First-principles data

the (010) HfTiC surface (Cmmm, no. 65) (slab thickness = 11.5 Å) was studied in PET-OMat-S (machine-learned potential), where its surface energy equals 2.1 J m⁻².
the (10-11) CaMg2Sb2 surface (P-3m1, no. 164) (slab thickness = 10.6 Å) was studied in SevenNet-0 (machine-learned potential), where its surface energy equals 0.5 J m⁻².
the (11-20) L11 PtCu surface (R-3m, no. 166) (slab thickness = 5.5 Å) was studied in PBE, where its surface energy equals 1.9 J m⁻².
Within r²SCAN, the (100) K2Au3 surface (Immm, no. 71) (slab thickness = 9.7 Å) (remark: doubtful: it includes the strain energy of another functional's geometry) is found to have a surface energy of 0.4 J m⁻².
the (010) HfSnO4 surface (P2_1/c, no. 14) (slab thickness = 4.8 Å) was studied in PBEsol, where its surface energy equals 1.4 J m⁻².
the (110) RhCo4 surface (I4/m, no. 87) (slab thickness = 4.0 Å) was studied in RPBE (remark: doubtful: it includes the strain energy of another functional's geometry), where its surface energy equals 2.6 J m⁻².
Within MACE-MPA-0 (machine-learned potential), the (100) Sr2ZrTiO6 surface (I4/m, no. 87) (slab thickness = 11.4 Å) is found to have a surface energy of 0.9 J m⁻².
Within r²SCAN, the (010) ZrNb2CN2 surface (Immm, no. 71) (slab thickness = 4.5 Å) is found to have a surface energy of 1.4 J m⁻².
The (100) surface of FeB-type TiSi (Pnma) (6.5 Å film) was studied in PET-MAD-S 1.6 (machine-learned potential), where its surface energy equals 2.7 J m⁻².
Within SevenNet-l3i5 (machine-learned potential), the (100) TiIrO4 surface (I-4m2, no. 119) (slab thickness = 5.8 Å) is found to have a surface energy of 0.7 J m⁻².
The (110) surface of zinc-blende BP (F-43m) (9.5 Å film) was studied in LDA (VWN) (remark: doubtful: it includes the strain energy of another functional's geometry), where its surface energy equals 2.4 J m⁻².
Within BLYP, the (010) ferroelectric NaNO2 surface (slab thickness = 8.1 Å) (remark: doubtful: it includes the strain energy of another functional's geometry) is found to have a surface energy of 0.4 J m⁻².
Within PET-OMat-S (machine-learned potential), the (001) surface of galena (PbS) (Fm-3m) (9.0 Å film) is found to have a surface energy of 0.2 J m⁻².
the (010) IrPtSi2 surface (P2_1/m, no. 11) (slab thickness = 5.3 Å) was studied in PET-OMAD-S (machine-learned potential), where its surface energy equals 2.0 J m⁻².
The (110) surface of B2 CoFe (Pm-3m) (7.9 Å film) was studied in vdW-DF, where its surface energy equals 2.4 J m⁻².
The (11-20) surface of CSi3 (R3m) (6.8 Å film) was studied in PET-OMAD-S (machine-learned potential), where its surface energy equals 1.1 J m⁻².
Within PET-MAD-S 1.6 (machine-learned potential), the (101) γ-ZrH surface (P4_2/mmc, no. 131) (slab thickness = 10.9 Å) is found to have a surface energy of 1.6 J m⁻².
Within PET-OMAD-S (machine-learned potential), the (010) surface of HfTi3N2 (Amm2) (7.0 Å film) is found to have a surface energy of 2.1 J m⁻².
Within PBE, the (100) MgZnF4 surface (Cmmm, no. 65) (slab thickness = 16.8 Å) is found to have a surface energy of 0.5 J m⁻².
the (11-20) Al2AsSb surface (R3m, no. 160) (slab thickness = 12.6 Å) was studied in optB88-vdW (remark: doubtful: it includes the strain energy of another functional's geometry), where its surface energy equals 0.7 J m⁻².
Within r2SCAN+rVV10, the (010) surface of CoAs2 (P21/c) (11.6 Å film) (remark: doubtful: it includes the strain energy of another functional's geometry) is found to have a surface energy of 1.6 J m⁻².
Within r²SCAN, the (010) ScCoSi surface (Pnma, no. 62) (slab thickness = 4.0 Å) (remark: doubtful: it includes the strain energy of another functional's geometry) is found to have a surface energy of 2.1 J m⁻².
the (001) FeSi-type CoSi surface (slab thickness = 8.8 Å) was studied in PBE (remark: doubtful: it includes the strain energy of another functional's geometry), where its surface energy equals 1.9 J m⁻².
Within LDA, the (010) AlGa2B3N6 surface (Cm, no. 8) (slab thickness = 4.3 Å) (remark: doubtful: it includes the strain energy of another functional's geometry) is found to have a surface energy of 1.7 J m⁻².
Within PBEsol, the (11-20) PdNi surface (R-3m, no. 166) (slab thickness = 4.0 Å) (remark: doubtful: it includes the strain energy of another functional's geometry) is found to have a surface energy of 2.1 J m⁻².
The (0001) surface of hcp Zn (P63/mmc) (16.8 Å film) was studied in PET-OMat-S (machine-learned potential), where its surface energy equals 0.4 J m⁻². Measurements on the (0001) surface of Zn (P63/mmc) find a surface energy of 0.4 J/m² (single crystal, (0001) face, 298 K, approximate value, cleavage).
Within PBEsol, the (100) PbSn4Se5 surface (I4/mmm, no. 139) (slab thickness = 4.2 Å) is found to have a surface energy of 0.2 J m⁻².
Within PET-OMAD-S (machine-learned potential), the (100) B11 TiCu surface (slab thickness = 4.6 Å) is found to have a surface energy of 2.3 J m⁻².
Within PBEsol, the (11-20) HfN surface (P6_3mc, no. 186) (slab thickness = 5.2 Å) is found to have a surface energy of 1.4 J m⁻².
Within PBEsol, the (100) LaZnSbO surface (P4/nmm, no. 129) (slab thickness = 4.2 Å) is found to have a surface energy of 0.7 J m⁻².
the (11-20) FeNiSi4 surface (R-3m, no. 166) (slab thickness = 5.7 Å) was studied in LDA (remark: doubtful), where its surface energy equals 1.9 J m⁻².
Within MACE-MPA-0 (machine-learned potential), the (010) TiSiO4 surface (Cmmm, no. 65) (slab thickness = 6.4 Å) is found to have a surface energy of 0.6 J m⁻².